Crystal & Case & Method & Remark & Result \\
\hline
TiCl4 adsorbed on bare zinc-blende ZnS(110) & coverage 0.82 per nm², intact & r2SCAN+rVV10 & - & energy cost of deforming the surface to its adsorbed geometry 0.64 eV; adsorbate contribution to the deformation energy 1.44 eV; interaction energy of the deformed adsorbate and surface -2.91 eV; ΔE$_{c}$,nl on adsorption (nonlocal dispersion term) -0.46 eV; change in zero-point energy upon adsorption 0.02 eV; highest-frequency harmonic mode of the adsorbate 473 1/cm \\
PH$_{3}$ adsorbed on bare α-quartz SiO$_{2}$(0001) with siloxane-bridge termination & coverage 0.70 per nm², intact & r2SCAN+rVV10 & - & energy cost of deforming the surface to its adsorbed geometry 0.00 eV; adsorbate contribution to the deformation energy 0.00 eV; interaction energy of the deformed adsorbate and surface -0.16 eV; ΔE$_{c}$,nl on adsorption (nonlocal dispersion term) -0.11 eV; change in zero-point energy upon adsorption 0.03 eV; highest-frequency harmonic mode of the adsorbate 2414 1/cm \\
SF$_{6}$ adsorbed on unsupported graphene & coverage 0.77 per nm², intact & r2SCAN+rVV10 & - & energy cost of deforming the surface to its adsorbed geometry 0.00 eV; adsorbate contribution to the deformation energy 0.00 eV; interaction energy of the deformed adsorbate and surface -0.25 eV; ΔE$_{c}$,nl on adsorption (nonlocal dispersion term) -0.18 eV \\
GaMe3 adsorbed on Ge(100)-(2×1), with one H on each dimer atom & coverage 0.78 per nm², intact & r2SCAN+rVV10 & at best metastable, as a reacted form is lower in r2SCAN+rVV10 & energy cost of deforming the surface to its adsorbed geometry 0.02 eV; adsorbate contribution to the deformation energy 0.03 eV; interaction energy of the deformed adsorbate and surface -0.57 eV; ΔE$_{c}$,nl on adsorption (nonlocal dispersion term) -0.32 eV \\
H$_{2}$S-adsorbed hydroxylated m-HfO$_{2}$ ($\bar{1}$11) surface, 2.3 bridging and 2.3 terminal OH groups/nm² & coverage 0.76 per nm², intact & r2SCAN+rVV10 & - & energy cost of deforming the surface to its adsorbed geometry 0.19 eV; adsorbate contribution to the deformation energy 0.05 eV; interaction energy of the deformed adsorbate and surface -1.19 eV; ΔE$_{c}$,nl on adsorption (nonlocal dispersion term) -0.20 eV; change in zero-point energy upon adsorption 0.08 eV; highest-frequency harmonic mode of the adsorbate 2644 1/cm \\
HfCl$_{4}$ adsorption complex on clean Co(0001) & coverage 1.19 per nm², intact & r2SCAN+rVV10 & - & energy cost of deforming the surface to its adsorbed geometry 0.37 eV; adsorbate contribution to the deformation energy 2.86 eV; interaction energy of the deformed adsorbate and surface -5.43 eV; ΔE$_{c}$,nl on adsorption (nonlocal dispersion term) -0.82 eV; change in zero-point energy upon adsorption 0.00 eV; highest-frequency harmonic mode of the adsorbate 321 1/cm \\
BuSH adsorbed on bare NiSi(010), in the setting Pnma, whose b is the shortest axis & coverage 0.89 per nm², intact & r2SCAN+rVV10 & the thin slab distorts; the surface is metastable, as it has a lower form; at best metastable, as a reacted form is lower in r2SCAN+rVV10 & energy cost of deforming the surface to its adsorbed geometry 0.16 eV; adsorbate contribution to the deformation energy 0.05 eV; interaction energy of the deformed adsorbate and surface -1.56 eV; ΔE$_{c}$,nl on adsorption (nonlocal dispersion term) -0.45 eV \\
HfCl$_{4}$ adsorption complex on clean Ru(0001) & coverage 0.99 per nm², intact & r2SCAN+rVV10 & - & energy cost of deforming the surface to its adsorbed geometry 0.16 eV; adsorbate contribution to the deformation energy 2.81 eV; interaction energy of the deformed adsorbate and surface -5.88 eV; ΔE$_{c}$,nl on adsorption (nonlocal dispersion term) -0.81 eV; change in zero-point energy upon adsorption 0.02 eV; highest-frequency harmonic mode of the adsorbate 356 1/cm \\
TaCl$_{5}$ adsorbed on H-terminated Si(111), with one H on each top Si atom & coverage 0.87 per nm², intact & r2SCAN+rVV10 & - & energy cost of deforming the surface to its adsorbed geometry 0.05 eV; adsorbate contribution to the deformation energy 0.18 eV; interaction energy of the deformed adsorbate and surface -0.62 eV; ΔE$_{c}$,nl on adsorption (nonlocal dispersion term) -0.38 eV; change in zero-point energy upon adsorption 0.01 eV; highest-frequency harmonic mode of the adsorbate 414 1/cm \\
Zr(NMe2)4 adsorbed on hydroxylated anatase TiO2(001), with 4.7 terminal OH per nm² & coverage 0.78 per nm², intact & r2SCAN+rVV10 & the real surface's reconstruction is left out; at best metastable, as a reacted form is lower in r2SCAN+rVV10 & energy cost of deforming the surface to its adsorbed geometry 2.00 eV; adsorbate contribution to the deformation energy 1.65 eV; interaction energy of the deformed adsorbate and surface -5.77 eV; ΔE$_{c}$,nl on adsorption (nonlocal dispersion term) -1.13 eV \\
Mo(NtBu)2(NMe2)2 adsorbed on hydroxylated α-Al2O3(0001), with 15.3 bridging OH per nm² & coverage 0.73 per nm², intact & r2SCAN+rVV10 & - & energy cost of deforming the surface to its adsorbed geometry 0.02 eV; adsorbate contribution to the deformation energy 0.08 eV; interaction energy of the deformed adsorbate and surface -1.15 eV; ΔE$_{c}$,nl on adsorption (nonlocal dispersion term) -0.76 eV \\
SiCl$_{4}$ on O-terminated TiN(111), with 1 ML O in the next-layer N sites and 1/3 of the O atoms capped by H & coverage 1.08 per nm², intact & r2SCAN+rVV10 & an idealized termination & energy cost of deforming the surface to its adsorbed geometry 0.00 eV; adsorbate contribution to the deformation energy 0.00 eV; interaction energy of the deformed adsorbate and surface -0.52 eV; ΔE$_{c}$,nl on adsorption (nonlocal dispersion term) -0.36 eV; change in zero-point energy upon adsorption 0.01 eV; highest-frequency harmonic mode of the adsorbate 610 1/cm \\
SiCl$_{4}$/wz-ZnO(10$\bar{1}$0), hydroxylated (terminal OH: 3.0 nm⁻², bridging OH: 3.0 nm⁻², H$_{2}$O: 3.0 nm⁻²) & coverage 0.75 per nm², intact & r2SCAN+rVV10 & partly dissociated, with a bond stretched by over 18%; at best metastable, as a reacted form is lower in r2SCAN+rVV10; a bond of the surface opens & energy cost of deforming the surface to its adsorbed geometry 3.66 eV; adsorbate contribution to the deformation energy 4.86 eV; interaction energy of the deformed adsorbate and surface -9.39 eV; ΔE$_{c}$,nl on adsorption (nonlocal dispersion term) -0.63 eV; change in zero-point energy upon adsorption 0.03 eV; highest-frequency harmonic mode of the adsorbate 677 1/cm \\
HF adsorbed at the a-Si$_{3}$N$_{4}$ surface with 4.3 nm⁻² F and 4.3 nm⁻² NH & coverage 0.86 per nm², intact & r2SCAN+rVV10 & one small patch, and a learned potential made the glass; the surface is metastable, as it has a lower form & energy cost of deforming the surface to its adsorbed geometry 0.08 eV; adsorbate contribution to the deformation energy 0.06 eV; interaction energy of the deformed adsorbate and surface -0.76 eV; ΔE$_{c}$,nl on adsorption (nonlocal dispersion term) -0.09 eV; change in zero-point energy upon adsorption 0.07 eV; highest-frequency harmonic mode of the adsorbate 3071 1/cm \\
N2 adsorbed on bare θ-TaN(0001), ending in Ta & coverage 1.12 per nm², intact & r2SCAN+rVV10 & the surface is metastable, as it has a lower form & energy cost of deforming the surface to its adsorbed geometry 0.32 eV; adsorbate contribution to the deformation energy 3.29 eV; interaction energy of the deformed adsorbate and surface -6.74 eV; ΔE$_{c}$,nl on adsorption (nonlocal dispersion term) -0.22 eV; change in zero-point energy upon adsorption 0.04 eV; highest-frequency harmonic mode of the adsorbate 1011 1/cm \\
EtCOOH adsorbed on Si0.5Ge0.5(100)-(2×1), with one H on each dimer atom & coverage 0.82 per nm², intact & r2SCAN+rVV10 & one random arrangement of the alloy; at best metastable, as a reacted form is lower in r2SCAN+rVV10 & energy cost of deforming the surface to its adsorbed geometry 0.06 eV; adsorbate contribution to the deformation energy 0.01 eV; interaction energy of the deformed adsorbate and surface -0.45 eV; ΔE$_{c}$,nl on adsorption (nonlocal dispersion term) -0.30 eV \\
acetylacetone (enol) adsorbed on bare α-MoO3(010) & coverage 0.77 per nm², intact & r2SCAN+rVV10 & - & energy cost of deforming the surface to its adsorbed geometry 0.06 eV; adsorbate contribution to the deformation energy 0.02 eV; interaction energy of the deformed adsorbate and surface -0.55 eV; ΔE$_{c}$,nl on adsorption (nonlocal dispersion term) -0.31 eV \\
AlEt3 adsorbed on a free monolayer of MoS2, with one top S in 16 missing & coverage 0.72 per nm², intact & r2SCAN+rVV10 & - & energy cost of deforming the surface to its adsorbed geometry 0.00 eV; adsorbate contribution to the deformation energy 0.15 eV; interaction energy of the deformed adsorbate and surface -0.97 eV; ΔE$_{c}$,nl on adsorption (nonlocal dispersion term) -0.55 eV \\
WF$_{6}$ adsorption complex on clean W(110) & coverage 0.88 per nm², intact & r2SCAN+rVV10 & at best metastable, as a reacted form is lower in r2SCAN+rVV10 & energy cost of deforming the surface to its adsorbed geometry 0.28 eV; adsorbate contribution to the deformation energy 3.30 eV; interaction energy of the deformed adsorbate and surface -5.77 eV; ΔE$_{c}$,nl on adsorption (nonlocal dispersion term) -0.52 eV \\
SiH$_{3}$ on an initially clean (111) surface of CoSi$_{2}$, topmost layers Si-Co-Si & coverage 0.91 per nm², intact & r2SCAN+rVV10 & - & energy cost of deforming the surface to its adsorbed geometry 0.13 eV; adsorbate contribution to the deformation energy 0.67 eV; interaction energy of the deformed adsorbate and surface -3.60 eV; ΔE$_{c}$,nl on adsorption (nonlocal dispersion term) -0.22 eV; change in zero-point energy upon adsorption 0.08 eV; highest-frequency harmonic mode of the adsorbate 2187 1/cm \\
tBuNH2 adsorbed on bare RuAl(110) & coverage 1.00 per nm², intact & r2SCAN+rVV10 & - & energy cost of deforming the surface to its adsorbed geometry 0.09 eV; adsorbate contribution to the deformation energy 0.07 eV; interaction energy of the deformed adsorbate and surface -1.64 eV; ΔE$_{c}$,nl on adsorption (nonlocal dispersion term) -0.41 eV \\
H$_{2}$O on an a-InGaZnO$_{4}$ surface with an OH density of 6.9 nm⁻² & coverage 0.86 per nm², intact & r2SCAN+rVV10 & one small patch, and a learned potential made the glass; the surface is metastable, as it has a lower form & energy cost of deforming the surface to its adsorbed geometry 0.32 eV; adsorbate contribution to the deformation energy 0.05 eV; interaction energy of the deformed adsorbate and surface -1.46 eV; ΔE$_{c}$,nl on adsorption (nonlocal dispersion term) -0.17 eV; change in zero-point energy upon adsorption 0.11 eV; highest-frequency harmonic mode of the adsorbate 3735 1/cm \\
octafluorocyclobutane adsorbed on bare Ir(111) & coverage 0.98 per nm², intact & r2SCAN+rVV10 & - & energy cost of deforming the surface to its adsorbed geometry 0.00 eV; adsorbate contribution to the deformation energy 0.01 eV; interaction energy of the deformed adsorbate and surface -0.47 eV; ΔE$_{c}$,nl on adsorption (nonlocal dispersion term) -0.39 eV \\
MoO2Cl2 adsorbed on 4H-SiC(0001), with one H on each top Si atom & coverage 1.02 per nm², intact & r2SCAN+rVV10 & - & energy cost of deforming the surface to its adsorbed geometry 0.00 eV; adsorbate contribution to the deformation energy 0.00 eV; interaction energy of the deformed adsorbate and surface -0.30 eV; ΔE$_{c}$,nl on adsorption (nonlocal dispersion term) -0.24 eV; change in zero-point energy upon adsorption 0.01 eV; highest-frequency harmonic mode of the adsorbate 1032 1/cm \\
EtOH adsorbed on bare monoclinic ZrO2(-111) & coverage 0.75 per nm², intact & r2SCAN+rVV10 & - & energy cost of deforming the surface to its adsorbed geometry 0.41 eV; adsorbate contribution to the deformation energy 0.17 eV; interaction energy of the deformed adsorbate and surface -2.08 eV; ΔE$_{c}$,nl on adsorption (nonlocal dispersion term) -0.29 eV \\
hexafluoroacetylacetone (enol) adsorbed on bare β-Mo2N(001) & coverage 0.69 per nm², intact & r2SCAN+rVV10 & the surface is metastable, as it has a lower form & energy cost of deforming the surface to its adsorbed geometry 0.71 eV; adsorbate contribution to the deformation energy 3.15 eV; interaction energy of the deformed adsorbate and surface -8.01 eV; ΔE$_{c}$,nl on adsorption (nonlocal dispersion term) -0.84 eV \\
atomic H adsorbed on GaN(0001), with three F for every four top Ga atoms & coverage 0.95 per nm² & r2SCAN+rVV10 & distant slab atoms move, so it may depend on the cell's size; the slab has an unscreened polarization field; a bond of the surface opens & energy cost of deforming the surface to its adsorbed geometry 1.90 eV; interaction energy of the deformed adsorbate and surface -3.64 eV; ΔE$_{c}$,nl on adsorption (nonlocal dispersion term) -0.03 eV; change in zero-point energy upon adsorption 0.32 eV; highest-frequency harmonic mode of the adsorbate 3231 1/cm \\
atomic N adsorbed on hydroxylated bixbyite In2O3(111), with 3.4 bridging OH per nm² & coverage 0.56 per nm² & r2SCAN+rVV10 & the gap nearly closes, so it's sensitive to the cell and method; a bond of the surface opens & energy cost of deforming the surface to its adsorbed geometry 2.90 eV; interaction energy of the deformed adsorbate and surface -5.00 eV; ΔE$_{c}$,nl on adsorption (nonlocal dispersion term) -0.11 eV; change in zero-point energy upon adsorption 0.10 eV; highest-frequency harmonic mode of the adsorbate 1151 1/cm \\
hexafluorobutadiene adsorbed on bare InP(110) & coverage 0.68 per nm², intact & r2SCAN+rVV10 & - & energy cost of deforming the surface to its adsorbed geometry 1.01 eV; adsorbate contribution to the deformation energy 4.15 eV; interaction energy of the deformed adsorbate and surface -6.42 eV; ΔE$_{c}$,nl on adsorption (nonlocal dispersion term) -0.40 eV \\
CF3 adsorbed on bare Cu(111) & coverage 1.14 per nm², intact & r2SCAN+rVV10 & - & energy cost of deforming the surface to its adsorbed geometry 0.03 eV; adsorbate contribution to the deformation energy 0.38 eV; interaction energy of the deformed adsorbate and surface -2.07 eV; ΔE$_{c}$,nl on adsorption (nonlocal dispersion term) -0.23 eV; change in zero-point energy upon adsorption 0.00 eV; highest-frequency harmonic mode of the adsorbate 1027 1/cm \\